Q: What does SevenNet-0 (machine-learned potential) give for the point defect $\mathrm{Se_{S}}$ (site 1 of 3) in Cu$_{2}$ZnSnS$_{4}$ (CZTS) (Pmn2$_{1}$, No. 31) (1-in-16 replacement)?
A: The substitution energy E$_{sub}$ is 0.2 eV.

Q: What does r²SCAN+SOC give for the BaPdAs (11$\bar{2}$0) surface (P$\bar{6}$m2, No. 187) (d$_{slab}$ = 4.3 Å) (remark: doubtful)?
A: The electronic DOS in a window of about ±0.2 eV centered on the Fermi energy is 1.018 states/eV per atom.

Q: What does SCAN give for the point defect $\mathrm{Bi_{Mg}}$ in chalcopyrite magnesium silicon arsenide (I$\bar{4}$2d, No. 122) (1-in-16 replacement) (remark: doubtful: it includes the strain energy of another functional's geometry)?
A: The substitution energy E$_{sub}$ is 3.3 eV.

Q: What does MACE-MPA-0 (machine-learned potential) give for the BaPdSi (001) surface (P2$_{1}$3, No. 198) (d$_{slab}$ = 13.3 Å)?
A: The surface energy is 0.8 J/m^2.

Q: What does HSE06 give for the point defect $\mathrm{Ni_{Ag}}$ in RbAgHgSe$_{2}$ (C2/m, No. 12) (1-in-6 replacement) (remark: doubtful)?
A: The calculated largest gap near E$_{F}$ is 0.723 eV.

Task: estimate the HISS result for Ni substituting for Cu (site 3 of 3) in Cu5Si2S7 (P1) (1 in 10).
Answer: electronic DOS in a window of about ±0.4 eV centered on the Fermi energy 0.106 states/eV per atom, spin polarization around the Fermi energy -25.50 %, total spin moment per cell 3 μ_B and maximum atom-resolved spin moment 1.647 μ_B

Task: estimate the LDA result for the point defect $\mathrm{O_{S}}$ (site 2 of 2) in Y$_{4}$AlS$_{3}$ (Cmmm, No. 65) (1-in-12 replacement) (remark: doubtful: it includes the strain energy of another functional's geometry).
Answer: substitution energy E$_{sub}$ -0.6 eV

Task: estimate the HSEsol result for the SnGe$_{2}$ (110) surface (Imma, No. 74) (11.9-Å-thick slab passivated with hydrogen).
Answer: calculated minimum direct energy gap 1.359 eV

Task: estimate the r2SCAN result for the Ag$_{3}$InGa$_{3}$ (0001) surface (P6$_{3}$/mmc, No. 194) (d$_{slab}$ = 9.5 Å) (remark: doubtful).
Answer: electronic DOS in a window of about ±0.2 eV centered on the Fermi energy 0.332 states/eV per atom

Task: estimate the vdW-DF2 result for the point defect $\mathrm{Ru_{Nb}}$ in D022 niobium trialuminide (1-in-9 replacement).
Answer: substitution energy E$_{sub}$ 0.5 eV

Task: estimate the PBEsol+DMFT result for the point defect $\mathrm{Va_{Se}}^{0}$ (next to 3 Cr) in Cr$_{3}$GaHfSe$_{8}$ (R3m, No. 160) (26-site supercell).
Answer: maximum dynamically screened moment of a d shell in the paramagnetic state 3.760 μ_B and largest instantaneous d-electron local moment 3.904 μ_B

Task: estimate the r2SCAN result for Ge$_{8}$SnSi (Cm, No. 8).
Answer: ΔE$_{f}$ 0.0 eV/atom

Q: What does LDA give for the CoCrAs$_{2}$ (100) surface (Pmn2$_{1}$, No. 31) (d$_{slab}$ = 3.5 Å)?
A: The net spin moment is 0.5 μ_B/atom.

Q: What does WC give for HfTi2Ga2 (P4/mbm)?
A: The calculated electronic band gap is 0.0 eV.

Task: estimate the r²SCAN+rVV10 result for the PbBrI (100) surface (Pnma, No. 62) (d$_{slab}$ = 8.7 Å).
Answer: ionization potential (IP) 6.1 eV

Q: What does GAM give for K$_{2}$MgSnS$_{4}$ (I$\bar{4}$2m, No. 121)?
A: The reciprocal of the direction-averaged inverse hole effective mass is 1.173 m0, the Voigt–Reuss–Hill shear modulus is 13.40 GPa, the VRH Young's modulus is 33.81 GPa, the elastic stiffness constant C$_{11}$ is 40.21 GPa, the elastic stiffness constant C$_{12}$ is 12.66 GPa and the elastic stiffness constant C$_{13}$ is 7.03 GPa.

Q: What does HSE06 give for Y3InN2 (P63/mmc)?
A: The electronic DOS in a window of about ±0.4 eV centered on the Fermi energy is 0.282 states/eV per atom.

Q: What does PBEsol give for TaNbCAs (P-6m2)?
A: The electronic DOS in a window of about ±0.4 eV centered on the Fermi energy is 0.342 states/eV per atom.

Task: estimate the LDA result for the AuGaSe$_{2}$ (101) surface (P4$_{2}$/m, No. 84) (d$_{slab}$ = 17.6 Å).
Answer: electron affinity (EA) 4.2 eV

Task: estimate the r²SCAN+rVV10 result for the point defect $\mathrm{B_{Ge}}$ in chalcopyrite-type zinc germanium phosphide (1-in-8 replacement).
Answer: substitution energy E$_{sub}$ 0.9 eV

Q: What does HSE06 give for RbKNa$_{2}$Se$_{2}$ (P4mm, No. 99)?
A: The volume is 30 Å³ per atom.

Task: estimate the r²SCAN0 result for Br substituting for O in BaSc2O4 (I41/amd) (1 in 16) (remark: doubtful: a hybrid seldom loses a moment, so this one has probably kept a false state from its start).
Answer: calculated largest gap near E$_{F}$ 4.195 eV, calculated HOMO-LUMO gap 0.000 eV, total spin moment per cell 0.000 μ_B and maximum atom-resolved spin moment 0.000 μ_B

Task: estimate the r2SCAN result for the point defect $\mathrm{Zn_{La}}^{0}$ in CaLa$_{2}$Zn$_{3}$ (P4/mmm, No. 123) (24-site supercell).
Answer: average outward breathing displacement of the defect's nearest neighbours -0.497 Å and largest atomic shift in the host crystal 0.646 Å

Task: estimate the r²SCAN+D3(BJ)-ATM result for the (110) surface of RbAlO2 (I-42d) (4.0 Å film).
Answer: calculated minimum direct energy gap 3.110 eV